- Hg0.1875Zn0.5Mg0.3125S0.25Te0.75/ZnTe, (001) orientation, at the in-plane lattice constant of ZnTe: HSE06 + spin-orbit coupling conduction band offset of the second layer with respect to the first layer 0.680 eV, valence band offset of the first layer with respect to the second layer -0.253 eV, theoretical band gap of the first layer 1.561 eV, theoretical band gap of the second layer 1.989 eV